Calculated properties

| compound | case | functional | remark | shortest nonbonded distance from adsorbate C to surface O [Å] | largest change in C-O bond length on adsorption [Å] |
|---|---|---|---|---|---|
| α-cristobalite SiO₂(101) with 4.9 OCH₃ per nm² and adsorbed CO | coverage 0.61 per nm², intact | r2SCAN+rVV10 | at best metastable, as a reacted form is lower in r2SCAN+rVV10 | 2.93 | 0.001 |